subsurface interstitial O under the Al/Ru-terminated RuAl(110) surface, the most weakly bound atom of an adsorbed layer of 5.3 O atoms/nm² (4 per cell), with the others left on the surface, most stable site 2.15 to 4.3 Å deep / rev-vdW-DF2 / lowest of the three vibrational frequencies of O (host atoms fixed) 365 cm-1 / ν_mid(O) (middle of 3 modes, fixed host) 447 cm-1 / wavenumber ν̃ of the highest of three localised oxygen vibrations in a static lattice 598 cm-1